DFT results

Within SevenNet-0 (machine-learned potential), CdIn$_4$SSb$_4$ (space group R3m) is found to have a frequency of the lowest Γ-point optical mode (negative values denote imaginary frequencies) of 22.23 cm^-1.
Within vdW-DF2, a neutral Pd vacancy in Ti4Pd4Zn (space group I4/mmm) (27-atom cell) is found to have a DOS within ~0.4 eV of E$_F$ of 1.046 states/eV per atom.
Within OFR2, Ag$_4$Bi$_3$O$_4$S$_4$Sb (space group I4mm) (remark: doubtful: it includes the strain energy of another functional's geometry) is found to have an enthalpy of formation of -0.7 eV/atom.
the CoFe$_3$MnNi (110) surface (space group P4mm) (3.5 Å thick layer) was studied in GGA-PBEsol, where its work function Φ equals 4.6 eV.
Within HSE, Rb2SnZn2Te4 (space group C2/m) is found to have an enthalpy of formation of -0.7 eV/atom.
Within GGA-PBEsol, MoNiRu (space group P2$_1$/m) is found to have an enthalpy of formation of -0.1 eV/atom.
A substitutional Br impurity at the Se site (site 3 of 4) in wurtz-kesterite GeLi$_2$Se$_4$Zn (1 out of 16) was studied in HSE, where its energy of substitution equals 0.4 eV.
ordered Sn$_{0.25}$Si$_{0.75}$O$_2$ (space group P-4m2) was studied in HSE (remark: doubtful), where its direction-averaged hole mass m$_h$ (harmonic mean) equals 2.256 mₑ.
The (110) surface of Sc3AuAl2 (space group P4/mmm) (9.6 Å film) was studied in HSE (remark: doubtful: it includes the strain energy of another functional's geometry), where its γ$_{surf}$ equals 1.3 J m⁻².
Within r²SCAN, a substitutional In impurity at the Au site in AuNi$_4$S$_8$ (space group F-43m) (1 out of 4) is found to have a lattice parameter along the a axis of 9.676 Å, a ⟨d⟩ from the doped site to its 4 NNs of 2.420 Å and a relative change in volume per atom of 1.223 %.
P substituting for Se (site 1 of 3) in CdHgSeTe (space group P3m1) (1 in 9) was studied in WC (remark: doubtful: it includes the strain energy of another functional's geometry), where its energy of substitution equals 1.3 eV.
A neutral vacant Hf site (site 2 of 2) in C$_5$Hf$_2$Nb$_2$Ti (space group R3m) (supercell of 40 atoms) was studied in HSE, where its DOS within ~0.4 eV of E$_F$ equals 0.179 states/eV per atom.